DFT results

Crystal & Space group & Functional & Result & experimental value \\
\hline
C₃Ga₃Hf₂Mo₄ & C2/c & r2SCAN meta-GGA & occupation n_5d per Hf atom 2.9; hafnium 5d band centre (filled states only, Fermi level at zero) -3.40 eV; occupation n_4d per Mo atom 5.1; molybdenum 4d band centre (filled states only, Fermi level at zero) -3.44 eV; occupation n_4s per Ga atom 1.1; gallium 4s band centre (filled states only, Fermi level at zero) -6.97 eV & - \\
RhIr2Sn4 & R-3m & r2SCAN meta-GGA & Rh 4d partial density of states at the Fermi level per eV per Rh atom 0.43; Ir 5d partial density of states at the Fermi level per eV per Ir atom 0.38; Sn 5s partial density of states at the Fermi level per eV per Sn atom 0.049; Sn 5p partial density of states at the Fermi level per eV per Sn atom 0.24 & - \\
GeNbZr & P4/nmm & r2SCAN meta-GGA & principal EFG component V_zz at the Zr site -5.78 ×10²¹ V/m²; asymmetry parameter of the electric field gradient at Zr 0.00; absolute value of eQV_zz/h at the zirconium nucleus 24.6 MHz; maximum zirconium nuclear quadrupole resonance (NQR) frequency 7.38 MHz; principal EFG component V_zz at the Nb site -0.26 ×10²¹ V/m²; asymmetry parameter of the electric field gradient at Nb 0.00 & - \\
Mg2Ga7 & P-31m & r2SCAN meta-GGA & imaginary part of the interband dielectric function at 3 eV 12; imaginary part of the interband dielectric function at 5 eV 1.9 & - \\
Ba₄NbO₁₂Pd₃ & R-3m & r2SCAN meta-GGA & occupation n_2p per O atom 5.0; oxygen 2p band centre (filled states only, Fermi level at zero) -4.00 eV & - \\
YCoNiGa2 & I-4m2 & r2SCAN meta-GGA & occupation n_4s per Ga atom 1.2; gallium 4s band centre (filled states only, Fermi level at zero) -6.89 eV; occupation n_4p per Ga atom 2.5; gallium 4p band centre (filled states only, Fermi level at zero) -2.74 eV & - \\
CrO₂₄P₆Sb₂V₃ & P1 & r2SCAN+U & energy above the convex hull 54 meV/atom; ρ_calc 3.61 g/cm³; formation energy with SOC -2.349 eV per atom & - \\
Cd₂MgSSe₂ & Cmc2₁ & GW (G0W0 from r2SCAN) & computed E_g 2.9 eV & - \\
LaSr₃Te₈Y₃ & R-3m & HSE06 hybrid DFT & computed E_g 0.0 eV & - \\
Ta3V3Ir2 & Pmm2 & r2SCAN meta-GGA & computed E_g 0.0 eV & - \\
SrAs2O6 & P-31m & r2SCAN with spin–orbit coupling & spin-splitting energy ΔE (VB) 0.00 meV; VB spin-splitting coefficient α 0.00 eV Å; conduction-band spin splitting 0.00 meV; spin-splitting parameter α of the conduction band 0.00 eV Å & - \\
AuHf₂Ni₂Zn₃Zr & Amm2 & r2SCAN meta-GGA & ⟨q_Bader⟩(Hf) 1.62 e; ⟨q_Bader⟩(Zr) 1.59 e; ⟨q_Bader⟩(Ni) -1.38 e; ⟨q_Bader⟩(Au) -1.31 e; ⟨q_Bader⟩(Zn) -0.25 e & - \\
BrHgIIn₂ & C2/m & r2SCAN+rVV10 & energy above the convex hull 94 meV/atom; E_coh 2.21 eV per atom; ρ_calc 6.09 g/cm³; formation energy with SOC -0.395 eV per atom & - \\
V6IrAs & Pm-3 & r2SCAN meta-GGA & cell volume per atom 13 Å^3/atom & - \\
Br₄Na₂Pb & Cmmm & HSE06 hybrid DFT & computed lowest direct bandgap 4.21 eV; computed band gap including spin-orbit coupling 3.54 eV; computed direct gap E_g,dir with spin-orbit coupling included 3.69 eV & - \\
AuCuTe & C2/m & HSE06 hybrid DFT & computed band gap including spin-orbit coupling 0.00 eV & - \\
h-BN-type zinc(II) oxide & - & HSE06 hybrid DFT & computed E_g 2.7 eV & ZnO (hexagonal): band gap = 3.3 eV (298 K, direct, approximate) \\
Rh₂Si₂Sr & I4/mmm & r2SCAN meta-GGA & principal EFG component V_zz at the Si site 2.18 ×10²¹ V/m²; asymmetry parameter of the electric field gradient at Si 0.00 & - \\
In4IBrCl2 & P2/m & r2SCAN+rVV10 & ⟨q_Bader⟩(In) 0.71 e; ⟨q_Bader⟩(I) -0.59 e; ⟨q_Bader⟩(Br) -0.70 e; ⟨q_Bader⟩(Cl) -0.78 e & - \\
O₁₂Pu₄Rb & P-1 & r2SCAN+U & μ_0M_s 0.27 T & - \\
CeK₂Se₄Y & P2/m & r2SCAN+rVV10 & ΔE to next VB (same spin) 1.50 eV; separation of the valence-band edges of the two spin channels 1.51 eV & - \\
Ga₃Ni₄RhY₂ & P-4m2 & r2SCAN meta-GGA & Ni–Ga nearest-neighbor distance 2.37 angstrom; Ni–Rh nearest-neighbor distance 2.48 angstrom; Y–Ni nearest-neighbor distance 2.89 angstrom & - \\
NiSeO3 & Pnma & r2SCAN+U & principal EFG component V_zz at the Ni site -2.14 ×10²¹ V/m²; asymmetry parameter of the electric field gradient at Ni 0.87; absolute value of eQV_zz/h at the nickel nucleus 8.38 MHz; maximum nickel nuclear quadrupole resonance (NQR) frequency 4.69 MHz; principal EFG component V_zz at the Se site -36.8 ×10²¹ V/m²; asymmetry parameter of the electric field gradient at Se 0.10 & - \\
InIr₂Si & P2/m & r2SCAN meta-GGA & volume-normalized absorption cross section of a small nanosphere in water (400–700 nm) 13 μm²/μm³; volume-normalized absorption cross section of a small nanosphere in water (700–1350 nm) 8.1 μm²/μm³ & - \\